[r²SCAN+rVV10] AlMe2(OiPr) adsorbed on hydroxylated monoclinic HfO2(001), with 7.6 bridging OH per nm², coverage 0.95 per nm², intact: shortest bond from adsorbate O to surface Hf = 2.22 Å, shortest bond from adsorbate Al to surface O = 1.82 Å, largest change in Al-O bond length on adsorption = 0.132 Å, largest change in Al-C bond length on adsorption = 0.046 Å, largest change in C-O bond length on adsorption = 0.032 Å
[rev-vdW-DF2] CH3OH* on Si-terminated HfSi(210) (cell axes b < c < a): shortest bond from adsorbate O to surface Hf = 2.27 Å, C-H bond length within the adsorbate = 1.10 Å, C-O bond length within the adsorbate = 1.45 Å, O-H bond length within the adsorbate = 0.98 Å